CdSO4·H2O (#14), C-on-O substitution (C_O), crystallographic site 4e, x/a = 0.11, y/b = 0.74, z/c = 0.61 by r2SCAN with HSE06 band edges -> number of singly occupied orbitals in the +2 charge state 0.00, number of singly occupied orbitals in the +1 charge state 1, number of singly occupied orbitals in the 0 charge state 0.00, number of singly occupied orbitals in the -1 charge state 1, number of singly occupied orbitals in the -2 charge state 0.00
MgGa2SiN4 (#121), Zn-on-Ga substitution (Zn_Ga) by r2SCAN with HSE06 band edges (remark: further charges may be stable) -> number of singly occupied orbitals in the 0 charge state 1, number of singly occupied orbitals in the -1 charge state 0.00
rock-salt CaSe (#225), F-on-Se substitution (F_Se) by r2SCAN+rVV10 with HSE06 band edges -> number of singly occupied orbitals in the +1 charge state 0.00, number of singly occupied orbitals in the 0 charge state 1
IrPS (#198), F-on-S substitution (F_S) by r2SCAN with HSE06 band edges -> number of singly occupied orbitals in the +1 charge state 0.00, number of singly occupied orbitals in the 0 charge state 1, number of singly occupied orbitals in the -1 charge state 0.00